Computed values

According to r²SCAN, CaP$_6$N$_{12}$H$_4$ (Cmce) has a r²SCAN energy gap without spin-orbit interaction of 4.78 eV.